Calculated properties

Formula  Space group  System  Functional  Remark  Result
HfWMo₂N₄  No. 12  +1% biaxial strain parallel to (001)  SevenNet-l3i5 (machine-learned potential)  -  energy relative to the unstrained cell 2.461 meV/atom; mean in-plane stress, positive in tension 3.661 GPa
alpha-LiAlO2  R-3m  +2.4% biaxial strain in the (0001) plane  rSCAN  -  energy relative to the unstrained cell 13.79 meV/atom; mean in-plane stress, positive in tension 11.78 GPa
BaZrGe₂  No. 31  +2% axial strain in the [010] direction  MACE-MPA-0 (machine-learned potential)  -  energy relative to the unstrained cell 1.893 meV/atom; uniaxial stress, positive in tension 1.179 GPa
Al5As4Sb  I-4m2  +1% biaxial strain in the (001) plane, other dimensions held  PET-MAD-S 1.6 (machine-learned potential)  -  energy relative to the unstrained cell 2.128 meV/atom; mean in-plane stress, positive in tension 1.384 GPa
tetragonal perovskite monostrontium ruthenate  No. 140  ε = +3.6% along [100], all other strain components zero  MACE-MPA-0 (machine-learned potential)  -  energy relative to the unstrained cell 10.74 meV/atom; uniaxial stress, positive in tension 7.432 GPa
WS3  Pm-3m  +3% biaxial strain in the (001) plane  optB88-vdW  doubtful  energy relative to the unstrained cell 29.70 meV/atom
Ti₄AgCu₃  No. 38  -1% biaxial strain parallel to (001)  EAM (force field)  doubtful: it relaxed to a cell whose proportions differ from the given one's by over 8%  energy relative to the unstrained cell 0.264 meV/atom; mean in-plane stress, positive in tension -0.261 GPa
InGaN₂  No. 156  ε = -4.5% along [11̄00], all other strain components zero  GFN1-xTB (tight binding)  -  energy relative to the unstrained cell 13.65 meV/atom; uniaxial stress, positive in tension -6.733 GPa
SnGe₄Te₅  No. 8  +1.2% axial strain in the [100] direction  PET-OMAD-S (machine-learned potential)  -  energy relative to the unstrained cell 0.433 meV/atom; uniaxial stress, positive in tension 0.394 GPa
Mg₃SeTe₂  No. 44  ε = +3% along [100], all other strain components zero  DFT-LDA  -  energy relative to the unstrained cell 5.099 meV/atom; uniaxial stress, positive in tension 1.714 GPa
Hg4SeTe3  P-43m  -1.2% uniaxial strain along [111]  Stillinger-Weber (force field)  -  energy relative to the unstrained cell 0.713 meV/atom; uniaxial stress, positive in tension -0.598 GPa
Mg6SnS4Te3  Immm  +1% biaxial strain in the (001) plane, other dimensions held  DFT (PBEsol)  -  energy relative to the unstrained cell 1.887 meV/atom; mean in-plane stress, positive in tension 1.381 GPa